compound; symmetry; system; method; result
Sr₂PtNi₃Ge₄; P4̄m2, #115; neutral Sr interstitial, 30-atom cell; HSE06; DOS near EF (about ±0.4 eV) 0.326 states/eV per atom
Ca6Pd5; C2/m; Pt substituting for Pd (site 1 of 3), 1 in 15; PBEsol; DOS near EF (about ±0.4 eV) 0.382 states/eV per atom
CoNiCu3; Cm; -; r²SCAN; "DOS near EF (about ±0.4 eV) 0.631 states/eV per atom; spin polarization near the Fermi level -42.54 %; G_Hill 72.57 GPa; aggregate Young's modulus Y (VRH) 192.2 GPa; max. atomic spin moment ms 1.929 μB; VRH Poisson's ratio 0.324"
Mo₂CrIr₅; Amm2, #38; neutral Cr on the Mo site (next to 2 Cr, 8 Ir and 2 Mo), 32-atom cell; HSEsol; DOS near EF (about ±0.4 eV) 0.496 states/eV per atom
Ti₂FeAl₃; P6₃/mmc, #194; -; PBEsol; "DOS near EF (about ±0.4 eV) 1.032 states/eV per atom; max. atomic spin moment ms 0.002 μB"
CrCo2Ge; Fm-3m; neutral Ge vacancy, 32-atom cell; PBEsol; "DOS near EF (about ±0.4 eV) 0.865 states/eV per atom; spin polarization near the Fermi level 79.80 %; M_tot per cell 28 μB; max. atomic spin moment ms 2.045 μB"
Mg₃Pd₄Al₂; P3̄m1, #164; neutral Mg monovacancy (8-fold site), 36-atom cell; r²SCAN; DOS near EF (about ±0.4 eV) 0.374 states/eV per atom
LaPd₆Te₂; Cm, #8; -; PBEsol; DOS near EF (about ±0.4 eV) 0.489 states/eV per atom
ZrNi2In5; C2/m; -; LDA; DOS near EF (about ±0.4 eV) 0.379 states/eV per atom
Sn₄SiGe₅; Cm, #8; neutral Si on the Sn site (site 2 of 4), 30-atom cell; HSE06; DOS near EF (about ±0.4 eV) 0.033 states/eV per atom
Hf₄ZnGaN₂; P6̄m2, #187; substitutional Cd impurity at the Zn site, 1 in 4; BEEF-vdW; DOS near EF (about ±0.4 eV) 0.337 states/eV per atom
Ta₂WV₃C₆; C2/m, #12; neutral vanadium monovacancy (site 1 of 2), 24-atom cell; HSE06; DOS near EF (about ±0.4 eV) 0.341 states/eV per atom
Mo₂CSi; P6̄m2, #187; neutral Si monovacancy, 36-atom cell; r²SCAN; DOS near EF (about ±0.4 eV) 0.527 states/eV per atom
Zr3C2S; P63/mmc; neutral C vacancy, 48-atom cell; r²SCAN; DOS near EF (about ±0.4 eV) 0.267 states/eV per atom
Sb₃Se₂; R3̄m, #166; -; HSE06+D3(BJ); DOS near EF (about ±0.4 eV) 0.425 states/eV per atom
Sr₂Pd₃InSn₄; P4̄m2, #115; neutral Pd on the Sn site (site 3 of 3), 30-atom cell; r2SCAN+SOC; DOS near EF (about ±0.4 eV) 0.440 states/eV per atom